First-principles data

Ba1 Ca2 Mg9 (space group R$\bar{3}$m, No. 166); r²SCAN; average interband ε₂ between 800 and 2500 nm 44
Na1 P2 Ru2 (space group I4/mmm, No. 139); r²SCAN; average interband ε₂ between 800 and 2500 nm 15
B2 Ni3 Zn1 (space group C2/m, No. 12); r²SCAN; average interband ε₂ between 800 and 2500 nm 34
Al1 Ba2 Ge3 (space group Fmmm, No. 69); r²SCAN; average interband ε₂ between 800 and 2500 nm 22
Co2 Rh1 Si2 (space group P4/mbm, No. 127); r²SCAN; average interband ε₂ between 800 and 2500 nm 29
Mg1 Ru2 Si2 (space group P4/mbm, No. 127); r²SCAN; average interband ε₂ between 800 and 2500 nm 26
Pd1 Sc3 Si3 (space group C2/m, No. 12); r²SCAN; average interband ε₂ between 800 and 2500 nm 31
O1 Pd1 Sc1 Y2 (space group P4/mmm, No. 123); r²SCAN; average interband ε₂ between 800 and 2500 nm 20
TiMnSn (space group P63/mmc); r²SCAN; average interband ε₂ between 800 and 2500 nm 21
Nb1 Pt4 Rh4 (space group I4/mmm, No. 139); r²SCAN; average interband ε₂ between 800 and 2500 nm 66
Ag2 Ga1 Rh1 (space group P4/mmm, No. 123); r²SCAN; average interband ε₂ between 800 and 2500 nm 33
Zr3CBi (space group Cmcm); r²SCAN; average interband ε₂ between 800 and 2500 nm 30
Nb3 Te2 (space group P2$_{1}$/m, No. 11); r²SCAN; average interband ε₂ between 800 and 2500 nm 30
Au5 Ga1 (space group P2$_{1}$/m, No. 11); r²SCAN; average interband ε₂ between 800 and 2500 nm 55
MgRu2As2 (space group I4/mmm); r²SCAN; average interband ε₂ between 800 and 2500 nm 15
Au4 Pd1 (space group C2/m, No. 12); r²SCAN; average interband ε₂ between 800 and 2500 nm 14
CeZrTaN3 (space group P21/m); r²SCAN; average interband ε₂ between 800 and 2500 nm 31
Rh1 Te4 Ti1 (space group C2/m, No. 12); r2SCAN+rVV10; average interband ε₂ between 800 and 2500 nm 13
Ge1 Ru2 Sc1 (space group P4/mmm, No. 123); r²SCAN; average interband ε₂ between 800 and 2500 nm 11
LiGe (space group I41/amd); r²SCAN; average interband ε₂ between 800 and 2500 nm 34
Au1 Cu1 Ga1 Pd1 (space group Pmmm, No. 47); r²SCAN; average interband ε₂ between 800 and 2500 nm 23
Ca8 Si11 (space group Imm2, No. 44); r²SCAN; average interband ε₂ between 800 and 2500 nm 18
Ca10 F1 Sn6 (space group I$\bar{4}$2m, No. 121); r²SCAN; average interband ε₂ between 800 and 2500 nm 6.0
B1 Ge1 Rh3 (space group P4/mbm, No. 127); r²SCAN; average interband ε₂ between 800 and 2500 nm 32
Ag1 Pu1 Sn1 (space group P6$_{3}$/mmc, No. 194); r²SCAN; average interband ε₂ between 800 and 2500 nm 26
Au1 Bi4 Pd15 (space group P4/mmm, No. 123); r²SCAN; average interband ε₂ between 800 and 2500 nm 50
In1 O1 Sc3 (space group Imma, No. 74); r²SCAN; average interband ε₂ between 800 and 2500 nm 28
Fe1 Rh4 Si1 Zn2 (space group P4/mmm, No. 123); r²SCAN; average interband ε₂ between 800 and 2500 nm 26
CoNiPd2 (space group P4/mmm); r²SCAN; average interband ε₂ between 800 and 2500 nm 39
ordered Ba$_{0.5}$Sr$_{0.5}$IrSi (space group P4mm, No. 99); r2SCAN+rVV10; average interband ε₂ between 800 and 2500 nm 16
Al4 Ir1 Pd3 (space group R3, No. 146); r²SCAN; average interband ε₂ between 800 and 2500 nm 23
B1 C1 Co2 Sc1 (space group Cmcm, No. 63); r²SCAN; average interband ε₂ between 800 and 2500 nm 35